Within r2SCAN+rVV10 with HSE06 band edges, As vacancy in K2AgAs3Se6 in P21/c (site 4e at 0.39 0.17 0.51, in the growth that favours it most) (remark: further charges may be stable) is found to have a formation energy with Fermi level at valence band top (charge +1) of 0.18 eV, a formation energy with Fermi level at valence band top (charge 0) of 1.08 eV, a formation energy with Fermi level at valence band top (charge -1) of 1.80 eV and a formation energy with Fermi level at valence band top (charge -3) of 4.55 eV. Within r2SCAN+rVV10 with HSE06 band edges, Tb on Ag's site in AgMgGaSe3 in Cm (in the growth that favours it most) (remark: further charges may be stable) is found to have a formation energy with Fermi level at valence band top (charge +2) of 0.96 eV and a formation energy with Fermi level at valence band top (charge 0) of 3.07 eV. The In vacancy (V_In) in InSiTe in R-3m (at the chemical potential limit most favorable to the defect) was studied in r2SCAN+rVV10 with HSE06 band edges, where its formation energy with Fermi level at valence band top (charge +2) equals 2.47 eV, its formation energy with Fermi level at valence band top (charge +1) equals 1.85 eV, its formation energy with Fermi level at valence band top (charge 0) equals 1.61 eV and its formation energy with Fermi level at valence band top (charge -1) equals 1.78 eV. F on O's site in SrAgAsO4 in Cmcm (site 8f at 0 0.25 0.56, in equilibrium with the phases into which the crystal would decompose) was studied in r2SCAN with HSE06 band edges, where its formation energy with Fermi level at valence band top (charge +1) equals 0.22 eV and its formation energy with Fermi level at valence band top (charge -1) equals 3.75 eV.